Simulation summary

near-interface Al_Si in SiO<sub>2</sub>/4H-SiC (polar faces), 1.3 Å into the amorphous SiO2 from interface 2, the C face, (000-1), of 4H-SiC against SiO2, at a site bonded to 1 C + 3 O
functional: DFT-r2SCAN
remark: one site in one model; the same calculation in HSE06 missed its lab check
trap energy E<sub>T</sub> − E<sub>V</sub> for the 0/-1 transition, with E<sub>V</sub> of 4H-SiC: 0.07 eV